{"formula": "orthorhombic Sn₂AlPd₈", "sg": "Immm, No. 71", "xc": "r²SCAN", "states at the Fermi level per eV per atom of its element (Pd 4d)": 0.20, "states at the Fermi level per eV per atom of its element (Al 3p)": 0.30, "states at the Fermi level per eV per atom of its element (Sn 5s)": 0.071, "states at the Fermi level per eV per atom of its element (Sn 5p)": 0.34}
{"formula": "Mg4SnS6", "sg": "Cc", "xc": "HSE", "calculated band gap [eV]": 3.43}
{"formula": "cubic AlNiFeV", "sg": "F4̄3m, No. 216", "xc": "r²SCAN", "colour CIELAB (L*)": 81, "colour CIELAB (a*)": 0.00, "colour CIELAB (b*)": -4, "colour CIELAB (C*)": 4}
{"formula": "Sr2Rh3Ga", "sg": "R-3m", "xc": "r²SCAN", "mean Bader charge (Sr) [e]": 1.26, "mean Bader charge (Rh) [e]": -0.86, "mean Bader charge (Ga) [e]": 0.05}